[r2SCAN+rVV10] (11-20) CuPt-ordered In2SbAs surface in No. 160: ionization potential = 4.9 eV
[r2SCAN meta-GGA] (11-20) MgZnSeS surface in No. 160: ionization potential = 6.2 eV
[r2SCAN+rVV10] HgSnS3 in P21/m, (001) surface: ionization potential = 6.0 eV
[r2SCAN+U] calcium iron vanadium oxide Ca3Fe4V6O24 in No. 2, (0 0 1) face: ionization potential = 6.9 eV
[r2SCAN+rVV10] NbSb7F40 in P-1, (-111) surface: ionization potential = 10.8 eV
[r2SCAN meta-GGA] (1 0 0) o-zirconium(IV) nitride surface: ionization potential = 5.7 eV
[r2SCAN meta-GGA] (0 0 1) lithium scandate surface in No. 141: ionization potential = 5.0 eV
[r2SCAN+rVV10] thorium tantalum nitride ThTaN3 in No. 62, (1 0 0) face: ionization potential = 4.9 eV